calcite-type GaBO3 (R-3c), Si substituting for B, 1 in 8 by DFT-PBEsol -> calculated largest spacing between adjacent energy levels near the Fermi level 3.693 eV, calculated ε(lowest unoccupied) − ε(highest occupied) 0.000 eV
O4PbSn3, neutral V_Pb defect in a sheet, 32-atom supercell by r2SCAN+rVV10 -> calculated largest spacing between adjacent energy levels near the Fermi level 2.102 eV, calculated ε(lowest unoccupied) − ε(highest occupied) 0.970 eV